Computed values

[GGA-PBEsol] MgLaCu2, (10-10) film, about 8 Å thick, with Co for the outermost Cu: density of states within about 0.2 eV of the Fermi level = 0.813 states/eV per atom, spin polarisation near the Fermi level = -27.24 %, largest spin moment on one atom = 0.907 μB
[GGA-PBEsol] Zn₄HgSe₂Te₃ [R3m, no. 160], (112̄0)-oriented surface, 6.3 Å thick: surface energy = 0.27 J/m2
[PET-OMat-S (machine-learned potential)] ZnLa₄Mg [P4/mmm, no. 123], neutral Zn monovacancy (VZn), 24-atom cell, chemical potentials of the pure elements: formation energy = 1.15 eV
[r2SCAN+D3(BJ)-ATM] Zn₅HgS₆ [P3m1, no. 156], Cl-for-S substitution (ClS) (site 5 of 6), 1-in-24 replacement (remark: doubtful: the moment doesn't fit the electron count, so bands are partly filled on this k-mesh): net spin moment of the cell = 0.555 μB, largest spin moment on one atom = 0.029 μB
[r²SCAN] half-Heusler NiZrGe [F4̄3m, no. 216], (110)-oriented surface, 10.3 Å thick: surface energy = 2.27 J/m2
[r2SCAN+SOC] YScZnIn [F-43m], neutral In vacancy, 32-atom cell, from the pure elements: formation energy = 1.92 eV
[vdW-DF2] Au2Ag7 [P-62m]: density of states within about 0.4 eV of the Fermi level = 0.268 states/eV per atom
[PET-OMat-S (machine-learned potential)] ZnBaSe₂ [P4₂/m, no. 84]: lowest optical phonon at the zone centre (negative if imaginary) = 45.42 cm⁻¹
[LDA] Al₄In₂N₃P₃ [P1, no. 1], Sn-for-In substitution (SnIn) (site 1 of 2), 1-in-4 replacement (remark: doubtful: it includes the strain energy of another functional's geometry): substitution energy = 0.56 eV
[GGA-PBEsol] ZnCuPtSr [R3m, no. 160] (remark: doubtful): density of states within about 0.4 eV of the Fermi level = 0.370 states/eV per atom
[r²SCAN] Ni₄Ir [I4/m, no. 87], (100)-oriented surface, 8.4 Å thick: density of states within about 0.2 eV of the Fermi level = 1.099 states/eV per atom, spin polarisation near the Fermi level = -59.12 %, largest spin moment on one atom = 0.971 μB
[r²SCAN] MnY₂S₄ [Cmc2₁, no. 36], N-for-S substitution (NS) (site 4 of 4), 1-in-16 replacement (remark: not the ground state): net spin moment of the cell = 19 μB, largest spin moment on one atom = 4.387 μB